a-SiO$_2$/a-InGaZnO$_4$ interface with a nearby oxygen vacancy (4.3 Å into the amorphous InGaZnO4 from interface 2, at a site bonded to 4 Zn) was studied in DFT-HSE06 (remark: one site in one model; this method missed its lab check), where its Fermi-contact term A$_{iso}$ for Zn-67, atom of highest spin density, q = +1 equals 242.5 MHz. a-Al$_2$O$_3$/a-In$_3$GaZn$_2$O$_8$ interface with a nearby oxygen vacancy (5.2 Å into the amorphous In3GaZn2O8 from interface 2, at a site bonded to 2 In + 2 Zn) was studied in DFT-HSE06 (remark: one site in one model; this method missed its lab check), where its Fermi-contact term A$_{iso}$ for Zn-67, atom of highest spin density, q = +1 equals 236.8 MHz.